## monoclinic hafnium oxide (P2$_1$/c, monoclinic), $\mathrm{Mg_{Hf}}$–$\mathrm{Sn_{Hf}}$ complex, charge -1, spin 1/2, about C1 symmetry, nucleus: Mg with 6 O at 2.01 to 2.25 Å, part of the defect, 2.17 Å from the atom with the most spin
PBEsol on HSE06 geometries results
remark: this charge is never the stable one
e²qQ/h for ²⁵Mg: 3.88 MHz
Voronoi atomic spin population ρ: -0.003 electrons